Compound, Symmetry, Theory, Result
HfSi, #63, r2SCAN, R(450 nm) 46 %; R(550 nm) 47 %; R(633 nm) 51 %; R(650 nm) 52 %
Ag2Rb2SSe3Zr, #1, r2SCAN+rVV10, "conduction-band density-of-states effective mass 0.41 m_0; effective density of states for electrons at T = 300 K 6.5e+18 cm^-3; energy distance from the lowest conduction band to the next 0.56 eV; effective hole mass 0.98 m_0; m*_DOS,h 2.3 m_0; NV (300 K) 8.9e+19 cm^-3"
Ag3Ba3Pt2, #63, r2SCAN, average volume of barium atoms by Bader partitioning 28.4 Å3; average volume of platinum atoms by Bader partitioning 32.2 Å3; average volume of silver atoms by Bader partitioning 28.8 Å3
AgCu5, #47, r2SCAN, principal EFG component Vzz at the Ag site 2.38 ×10²¹ V/m²; ηQ(Ag) 0.30